Calculated properties

compound, symmetry, case, theory, root-mean-square displacement of Cu along one axis at 298 K by r2SCAN [Å]
MgPd2Cu, "Fm-3m, #225", element: Cu, "r²SCAN, harmonic", 0.087